formula	space group	case	functional	result
AsP2Ta3	#187	S_P defect, 1/8 substitution	DFT (LDA)	density of states within about 0.4 eV of the Fermi level 0.199 states/eV per atom
C5Ti3Zr2	#71	Ta_Ti defect (site 2 of 2), 1/15 substitution	DFT-PBEsol	density of states within about 0.4 eV of the Fermi level 0.179 states/eV per atom
Cu6Pt	#166	-	hybrid DFT (HSE06)	density of states within about 0.4 eV of the Fermi level 0.230 states/eV per atom
Sm2CrMoO8	I-4m2	-	DFT-PBEsol	density of states within about 0.4 eV of the Fermi level 1.372 states/eV per atom; spin polarisation near the Fermi level 97.79 %; largest spin moment on one atom 5.283 μB